Q: What does PBEsol give for PdCuAgCo (P3m1, trigonal) ((0001) in-plane biaxial strain of +0.8%)?
A: The a-axis lattice constant is 4.853 angstrom, the unit-cell edge length c is 8.785 angstrom, the theoretical density is 9.364 g/cm³, the mean nearest-neighbor separation is 2.507 angstrom, the minimum first-shell distance around Co is 2.415 angstrom and the longest Co–neighbour distance in the first coordination sphere is 2.692 angstrom.

Q: What does HSE06@PBE give for SnO2 (P6_3/mmc, hexagonal)?
A: The calculated smallest direct gap is 3.519 eV.
Experiment gives SnO2 (rutile, P42/mnm) a band gap of 3.62 eV (298 K).

Task: estimate the SevenNet-0 (machine-learned potential) result for ZrNbO4 (P-4m2, tetragonal) ((001) in-plane biaxial strain of +1.2%).
Answer: strain-induced change in total energy 4.213 meV/atom and average in-plane stress (tensile positive) 4.891 GPa

Task: estimate the PET-OMat-S (machine-learned potential) result for NbCrCN (R3m, rhombohedral).
Answer: B0 257 GPa

Q: What does PBEsol give for WNbGeSi3 (Cm, monoclinic) (under 8 GPa pressure)?
A: The atomic volume is 13.8 Å³/atom.

Task: estimate the LDA result for Ti2CSi (Pmmn, orthorhombic) (constrained to the Zr2CSi lattice).
Answer: calculated Eg 0.00 eV

Q: What does MACE-MPA-0 (machine-learned potential) give for NbVS4 (Cmmm, orthorhombic) ((001) plane strained biaxially by +3%, remaining dimensions unchanged)?
A: The strain-induced change in total energy is 18.38 meV/atom and the average in-plane stress (tensile positive) is 4.786 GPa.

Task: estimate the r²SCAN result for AuTe2I (Pmma, orthorhombic) (remark: doubtful).
Answer: density of states N(E) averaged over approximately EF ± 0.2 eV 0.097 states/eV per atom

Task: estimate the HSE06 result for Ru2LaKO6 (I-42m, tetragonal).
Answer: maximum atom-resolved spin moment 1.401 μ_B

Task: estimate the PBEsol result for Sn2CuAu (P-3m1, trigonal) (ε_[0001] = +3.6%, uniaxial) (remark: doubtful).
Answer: uniaxial normal stress (compression negative) 3.998 GPa

Q: What does r²SCAN give for Cr2BiInO6 (R3, rhombohedral)?
A: The net spin moment is 0.60 μ_B/atom.

Task: estimate the PBEsol result for ZrGeSiO6 (P2, monoclinic).
Answer: calculated Eg 4.58 eV

Task: estimate the PBEsol result for Ni4PtCoFe2 (Pmmm, orthorhombic) (+0.75% [100]/[010] shear strain).
Answer: density of states N(E) averaged over approximately EF ± 0.2 eV 0.646 states/eV per atom, spin polarization around the Fermi energy -46.68 %, maximum atom-resolved spin moment 2.831 μ_B, strain-induced change in total energy 0.299 meV/atom and τ 1.129 GPa

Q: What does rigid-ion Morse (force field) give for ordered MnZr0.5Ti0.5O3 (R3, rhombohedral) ((0001) in-plane biaxial strain of +1.5%)?
A: The atomic volume is 12.1 Å³/atom.

Task: estimate the PBE result for Sc2O2Te (I4/mmm, tetragonal).
Answer: atomic volume 16.4 Å³/atom

Task: estimate the PBEsol result for CoRhFe2 (Cmmm, orthorhombic) ((100) in-plane biaxial strain of +1%).
Answer: density of states N(E) averaged over approximately EF ± 0.2 eV 0.921 states/eV per atom, spin polarization around the Fermi energy -62.16 %, maximum atom-resolved spin moment 2.905 μ_B, strain-induced change in total energy 1.669 meV/atom and average in-plane stress (tensile positive) 2.495 GPa

Q: What does LAK give for zincblende Sn0.5Ge0.5 ((110) in-plane biaxial strain of -1.5%)?
A: The density of states N(E) averaged over approximately EF ± 0.2 eV is 0.009 states/eV per atom.

Task: estimate the GW (G0W0 from PBE) result for ordered AlP0.5As0.5 (R3m, rhombohedral) ((0001) in-plane biaxial strain of +1.2%).
Answer: calculated smallest direct gap 2.889 eV

Task: estimate the PBEsol result for ordered Mg0.5Zn0.5O (P-3m1, trigonal) (ε_[11-20] = -2.4%, uniaxial).
Answer: conduction-band effective mass 0.30 m_e

Task: estimate the Tersoff (force field) result for ordered Si0.5Ge0.5 (C2/c, monoclinic).
Answer: atomic volume 21.3 Å³/atom

Q: What does r²SCAN give for Pt5Ba (P6/mmm, hexagonal) ((0001) in-plane biaxial strain of +0.75%)?
A: The calculated Eg is 0.00 eV.

Task: estimate the PBE result for MgCd7Se3Te5 (Cm) (-0.5% uniaxial strain along [010]).
Answer: longest Mg–neighbour distance in the first coordination sphere 2.857 angstrom and mean transverse normal strain 0.166 %

Task: estimate the SevenNet-l3i5 (machine-learned potential) result for TiWCoAl5 (P4/mmm).
Answer: atomic volume 14.6 Å³/atom

Task: estimate the CHGNet 0.3.0+D3(BJ) (machine-learned potential) result for ordered Sn0.5Si0.5O2 (Cmmm, orthorhombic) ((100) in-plane biaxial strain of +1.6%).
Answer: strain-induced change in total energy 6.793 meV/atom and average in-plane stress (tensile positive) 6.376 GPa